formula & symmetry & system & functional & result \\
\hline
AgCl$_{4}$Pr & P3, No. 143 & temperature: 300 & self-consistent phonons (a learned potential corrected by r2SCAN+rVV10, on DFT's structure as the potential relaxed it when warm) & anharmonicity measure σ^A at 300 K without zero-point motion (SCPH, r2SCAN-corrected potential) 0.36 \\
BeMgPd$_{2}$ & P4/mmm, No. 123 & - & PBEsol & electron-phonon resistivity at 300 K 5 μΩ cm \\